Computed values

Compound & Space group & Theory & Result \\
\hline
tetragonal Ga$_2$MnP$_4$Zn$_2$ & P$\bar{4}$2$_1$m & r2SCAN+rVV10 & volumetric mass density 4.43 g/cc; energy relative to competing phases 32 meV/atom; cohesive energy per atom 3.41 eV per atom \\
orthorhombic GaIr$_2$Mn$_4$Os & Pmm2 & r²SCAN & modulus of rigidity 87 GPa; elastic modulus (E) 226 GPa \\